Calculated properties

Formula & Space group & Functional & Remark & Result \\
\hline
tetragonal Cu8Ga & I4/mmm & PET-OMat-S (machine-learned potential) & - & formation enthalpy -0.05 eV atom⁻¹ \\
Nb3AsP2 & P-6m2 & r²SCAN & - & formation enthalpy -1.00 eV atom⁻¹ \\
PbSn3Se3S & Amm2 & LAK & doubtful: it relaxed to a cell whose proportions differ from the given one's by over 8% & average volume per atom 30.9 Å³/atom \\
rhombohedral RbTlTe & R3m & vdW-DF-C09 & - & average electron effective mass 0.36 m₀ \\